Calculated properties

gaseous CoCp(py) (name: (cyclopentadienyl)(pyridine)cobalt) was studied in ωB97X-D3(BJ), where its zero-point energy correction equals 4.765 eV.